* Si(111), with one CH3 on each top Si atom, recoil ejection of H from the surface, kick along the outward normal to the H atom, which has 1 H-C bond to the surface and is outermost, 1.15 nm² cell at 0 K, one trajectory after a recoil of 5.272 eV: r2SCAN molecular dynamics attractive force drawing H back to the surface after 1.75 fs 3.44 eV/Å, attractive force drawing H back to the surface after 3.84 fs 3.77 eV/Å, attractive force drawing H back to the surface after 6.77 fs 2.05 eV/Å, attractive force drawing H back to the surface after 13.08 fs 0.67 eV/Å, attractive force drawing H back to the surface after 27.53 fs -0.06 eV/Å